DFT results

DFT-PBEsol predicts that D03 Ta3W (Fm-3m) has a magnetic moment of 0.0 μB per atom.
r2SCANh gives rhombohedral ScTi15S32 (R-3m, rhombohedral) a magnetic moment of 0.0 μB per atom.